DFT results

Formula & System & Theory & Remark & Binding energy Eb of the hafnium 4f7/2 level with respect to the vacuum level of the surface without adsorbates (calibrated to one measured line) [eV] \\
\hline
amorphous HfO2 surface at a coverage of 6.7 F atoms per nm² & surface Hf atom (bonded to 5 O, F and H; 3.4 Å below the adsorbate-free surface's top heavy atom) beside intact adsorbed SiHMe3, at a coverage of 0.84/nm² & PBEsol ΔSCF on r2SCAN+rVV10 geometries & its lab check passed, but had no case like this; one small patch, and a learned potential made the glass; the surface is metastable, as it has a lower form; its calibration, in a metal, may not carry over; less sure for a transition metal in a compound & 22.13 \\